First-principles data

formula, space group, case, functional, "min. Eg^dir (G0W0, r2SCAN start) [eV]", lowest direct bandgap relative to the fundamental bandgap (one-shot GW from r2SCAN) [eV], observed
GaKTe₂, "I4/mcm, #140", -, G0W0 from r2SCAN, 2.11, 0.26, -
RhPO4, Cmcm, start: r²SCAN, G0W0 from r2SCAN, 2.88, 0.15, -
InO₄N, "P2/c, #13", start: r²SCAN, G0W0 from r2SCAN, 5.02, 0.08, -
In₂CdS₄, "Fd3̄m, #227", start: r²SCAN, G0W0 from r2SCAN, 2.51, 0.14, "smallest direct gap 2.62 eV (spinel, 300 K, allowed transition, optical)"
NaGa₂N₅, "Cmc2₁, #36", start: r²SCAN, G0W0 from r2SCAN, 3.81, 0.00, -
GaN, "Fm3̄c, #226", start: r²SCAN, G0W0 from r2SCAN, 3.84, 0.17, "GaN (2H, P63mc): band gap 3.39 eV (direct)"
delafossite CuAlO2, R-3m, start: r²SCAN, G0W0 from r2SCAN, 3.21, 0.11, -
Cd₂GeSiP₄, "I4̄, #82", start: r²SCAN, G0W0 from r2SCAN, 2.21, 0.05, -